Simulation summary

Formula  Symmetry  Theory  Volume per atom [A^3/atom]
ordered Ga2SiSe0.5S0.5  I-4  PBEsol  23